AsSb3Se2Te4 (R3m, rhombohedral); PET-OMat-S+D3(BJ) (machine-learned potential); lowest ω_opt(Γ) (< 0 if imaginary): 21.76 cm-1
silver antimony sulfide (R-3m, rhombohedral); PBE+D3(BJ); lowest ω_opt(Γ) (< 0 if imaginary): 78.60 cm-1